Calculated properties

At the r2SCAN+rVV10 level, Ba4BiBr3 (space group Cmmm) shows a theoretical E_g of 0.00 eV.
At the r²SCAN level, YMg5Ir (space group Cmcm) shows a theoretical E_g of 0.00 eV.
According to HSE, C10H22Cl2N2O4 (space group P-1) has a theoretical E_g of 6.63 eV.
At the r²SCAN level, CuInGa3 (space group P21/m) shows a theoretical E_g of 0.00 eV.
According to r²SCAN, HfCo (space group Cmcm) has a theoretical E_g of 0.00 eV.
According to HSE, Mg5SnO4(BO3)2 (space group C2/m) has a theoretical E_g of 5.91 eV.
According to HSE, BaBiF5 (space group C2/c) has a theoretical E_g of 5.87 eV.
At the HSE level, MoP3O9 (space group Cc) shows a theoretical E_g of 4.13 eV.
According to HSE, Mg3P2 (trimagnesium diphosphide) (space group P-3m1) has a theoretical E_g of 1.86 eV. When Mg3P2 (Ia-3) is measured, the band gap is 1.6 eV (approximate value).
According to HSE, KCuTiSe2S (space group P21/m) has a theoretical E_g of 0.60 eV.
At the HSE level, CeAm2O6 (space group P-3m1) shows a theoretical E_g of 1.24 eV.
At the HSE level, Rb2LiRh3F12 (space group R-3m) shows a theoretical E_g of 3.58 eV.